HSE06 run on Al3Ga3NP3As2 (space group Pm) (remark: doubtful: it includes the strain energy of another functional's geometry) finished: energy of mixing from Ga6NP3As2 and Al6NP3As2 in the Pm structure = 12.69 meV/atom